vacuum-separated Hf$_{0.5}$Zr$_{0.5}$O$_2$ (101) slab containing 5 cation planes and constructed from the tetragonal structure (space group P42/nmc), indexed on a 3.6 × 3.6 × 5.2 Å cell, Hf and Zr in alternate planes, with 3 NH3 taken up on each face per 45 Å² cell / r2SCAN+rVV10 (remark: not checked against measurements; it may have no barrier to the lower form; sensitive to the arrangement of H; only metastable) / average partial charge (Bader) on NH$_3$ attached to 1 cation on the face where the vacuum level is higher 0.03 e